At the r2SCAN+rVV10 level, AsBiSSn in Pmm2, No. 25 shows a mean Bader basin volume (Sn) of 23.9 Å³, a mean Bader basin volume (Bi) of 26.3 Å³, a mean Bader basin volume (As) of 27.3 Å³ and a mean Bader basin volume (S) of 26.9 Å³.
At the r2SCAN+rVV10 level, PdSe2Br6 in P-1 shows a mean Bader basin volume (Pd) of 19.4 Å³, a mean Bader basin volume (Se) of 22.0 Å³ and a mean Bader basin volume (Br) of 34.5 Å³.